Simulation summary

Rh2La3 (R-3, rhombohedral), neutral La monovacancy (14-fold site), periodic cell with 30 atoms
functional: r²SCAN+SOC
density of states within about 0.4 eV of the Fermi level: 0.705 states/eV per atom

Al3Pd5 (P6_3/mcm, hexagonal), neutral Pd monovacancy (15-fold site), periodic cell with 32 atoms
functional: GGA-PBEsol
density of states within about 0.4 eV of the Fermi level: 0.334 states/eV per atom